Calculated properties

the third transition state in the aqueous cleavage of the Si-O bond of SiF3-OSiH3 (a cluster model of SiO2) by water (helped by HF), 3 further explicit waters, etchant at 1 mol/L, associative path; at this point: 2 H transfers / B3LYP-D4/C-PCM / Si–O(leaving group) distance 1.816 Å / imaginary frequency (absolute value) 388 cm⁻¹
MeOH adsorbed on fluorinated monoclinic ZrO2(-111), with 18.0 F per nm², non-dissociative adsorption, θ = 0.75 nm⁻² / r2SCAN+rVV10 (remark: the surface is metastable, as it has a lower form; a bond of the surface opens) / net QTAIM charge of the adsorbate 0.09 e / E_vac(after adsorption) − E_vac(before adsorption) -0.48 eV